tetragonal germania, pair made of Si at the Ge position and N at the O position, charge 0, spin 1/2, about C2v symmetry, nucleus: Si with 5 O at 1.80 to 1.81 Å and 1 N at 1.89 Å, part of the defect, 1.89 Å from the atom with the most spin
functional: hybrid DFT (HSE06)
remark: the isotropic part lacks core polarization
²⁹Si HFC A_xx (principal value of smallest magnitude): 27.5 MHz
median-magnitude eigenvalue of A(²⁹Si): 27.6 MHz
²⁹Si HF tensor principal value A_ii (largest in magnitude): 27.7 MHz

hafnon (hafnium orthosilicate), pair made of Y at the Hf position and a Si-on-Hf antisite defect, charge -2, spin 1/2, about C1 symmetry, nucleus: Si with 3 O at 1.70 to 1.75 Å, part of the defect and with the most spin
functional: hybrid DFT (HSE06)
remark: the isotropic part lacks core polarization
²⁹Si HFC A_xx (principal value of smallest magnitude): -2405 MHz
median-magnitude eigenvalue of A(²⁹Si): -2407 MHz
²⁹Si HF tensor principal value A_ii (largest in magnitude): -2565 MHz

quartz (silicon dioxide) [P3221], pair made of Sn at the Si position and P at the Si position, charge 0, spin 1/2, about C1 symmetry, nucleus: Si with 4 O at 1.59 to 1.63 Å, 3.34 Å from the atom with the most spin
functional: hybrid DFT (HSE06)
remark: the isotropic part lacks core polarization
²⁹Si HFC A_xx (principal value of smallest magnitude): -17.2 MHz
median-magnitude eigenvalue of A(²⁹Si): -17.3 MHz
²⁹Si HF tensor principal value A_ii (largest in magnitude): -20.6 MHz

4H-silicon carbide, pair made of F at the C position and a C-on-Si antisite defect, 4H polytype, charge +2, spin 1/2, on the hexagonal site of Si and the quasi-cubic site of C, about Cs symmetry, nucleus: Si with 4 C at 1.89 to 1.97 Å, 3.16 Å from the atom with the most spin
functional: hybrid DFT (HSE06)
remark: the isotropic part lacks core polarization
²⁹Si HFC A_xx (principal value of smallest magnitude): -117 MHz
median-magnitude eigenvalue of A(²⁹Si): -117 MHz
²⁹Si HF tensor principal value A_ii (largest in magnitude): -133 MHz

diamond cubic silicon [Fd-3m], pair made of a substitutional Sb impurity and a substitutional Au impurity, charge 0, spin 1, about C3v symmetry, nucleus: Si with 4 Si at 2.36 Å, 7.69 Å from the atom with the most spin, mean of 6 alike
functional: hybrid DFT (HSE06)
remark: the ground state is unsure; the isotropic part lacks core polarization
²⁹Si HFC A_xx (principal value of smallest magnitude): -2.71 MHz
median-magnitude eigenvalue of A(²⁹Si): -2.84 MHz
²⁹Si HF tensor principal value A_ii (largest in magnitude): -5.68 MHz

beta-silicon nitride, pair made of a Si-on-N antisite defect and Hf at the Si position, charge 0, spin 1/2, on the N site with 3 Si at a mean 1.74 Å, about C1 symmetry, nucleus: Si with 3 N at 1.74 to 1.76 Å and 1 Si at 2.35 Å, 2.35 Å from the atom with the most spin
functional: hybrid DFT (HSE06)
remark: the isotropic part lacks core polarization
²⁹Si HFC A_xx (principal value of smallest magnitude): 15.2 MHz
median-magnitude eigenvalue of A(²⁹Si): 16.9 MHz
²⁹Si HF tensor principal value A_ii (largest in magnitude): 20.5 MHz

zinc-blende SiGe [F-43m], Re on Si's site, an ordered alloy, charge +1, spin 1, about Td symmetry, nucleus: Si with 4 Ge at 2.40 to 2.41 Å, 3.96 Å from the atom with the most spin, mean of 12 alike
functional: hybrid DFT (HSE06)
remark: a mean over unlike nuclei or directions; the isotropic part lacks core polarization
²⁹Si HFC A_xx (principal value of smallest magnitude): -12.0 MHz
median-magnitude eigenvalue of A(²⁹Si): -12.0 MHz
²⁹Si HF tensor principal value A_ii (largest in magnitude): -16.0 MHz

disilicon dinitride oxide [Cmc21], Ni at the Si position, charge +1, spin 5/2, about C1 symmetry, nucleus: Si with 1 O at 1.61 Å and 3 N at 1.71 to 1.74 Å, 3.09 Å from the atom with the most spin, mean of 2 alike
functional: hybrid DFT (HSE06)
remark: the isotropic part lacks core polarization
²⁹Si HFC A_xx (principal value of smallest magnitude): 4.65 MHz
median-magnitude eigenvalue of A(²⁹Si): 5.19 MHz
²⁹Si HF tensor principal value A_ii (largest in magnitude): 5.59 MHz